RbBrF$_6$ (rubidium hexafluoridobromate(V)) [No. 166]
functional: TM
remark: doubtful: the result may owe much to the strain of another method's geometry
electron band mass: 3.62 m_e

Au2 Pd1 Zn3 Zr3 [No. 189], (10$\bar{1}$0) surface, d$_{slab}$ = 19.3 Å
functional: r²SCAN
remark: doubtful: it includes the strain energy of another functional's geometry
surface formation energy: 1.89 J m-2